We ran r2SCAN+SOC on Cu2Ga2STe3 (C2) and found that its average volume per atom is 24.9 Å³/atom.
When Cu2Sb-type MnAlGe (P4/nmm, no. 129) (under biaxial strain of +2% in the (110) plane) is calculated with DFT-PBEsol, the DOS within ~0.2 eV of E_F is 0.578 states/eV per atom, the degree of spin polarisation around E_F is -29.37 %, the maximum atom-resolved spin moment is 1.940 μB, the strain energy per atom is 10.19 meV per atom and the average in-plane stress (tensile positive) is 5.414 GPa. Experiment gives unstrained MnAlGe (Cu2Sb type, P4/nmm) an ordered moment of 1.7 μB (for Mn, M(I) site).
We ran DFT (r2SCAN) on rhombohedral Ge4 Sn3 (R-3m, no. 166) (remark: without LO-TO splitting) and found that its highest Γ-point phonon frequency is 269 cm⁻¹.
When tetragonal Ir2 V1 Zn1 (P4/mmm, no. 123) is calculated with DFT-PBEsol, the direction-averaged resistivity scaling figure of merit (ρ_0λ) is 6.329 10⁻¹⁶ Ω m², the resistivity–mean free path product in the basal plane is 6.008 10⁻¹⁶ Ω m², the c-axis resistivity scaling figure of merit (ρ_0λ) is 7.085 10⁻¹⁶ Ω m², the Poisson's ratio from the Hill-averaged bulk and shear moduli is 0.320, the polycrystalline longitudinal elastic wave velocity v_l is 5.027 km/s and the speed of sound (shear waves, polycrystal) is 2.587 km/s.
When monoclinic O2 Si1 (C2, no. 5) (under biaxial strain of -0.8% in the (010) plane) is calculated with DFT (r2SCAN), the strain energy per atom is 0.487 meV per atom and the average in-plane stress (tensile positive) is -0.671 GPa.
We ran DFT (r2SCAN) on hexagonal Br2 I1 Li1 (P63/mmc, no. 194) (remark: doubtful) and found that its mean clamped-ion dielectric constant is 4.438 and its zero-frequency electronic refractive index (directional average) is 2.107.
When SrBiS2Cl (C2/m) is calculated with EV93, the theoretical band gap is 2.27 eV.
We ran hybrid DFT (HSE06) on Ba2ZrTiN4 (P4mm) (-1.2% biaxial strain in the (001) plane) (remark: without LO-TO splitting) and found that its highest Γ-point phonon frequency is 801 cm⁻¹.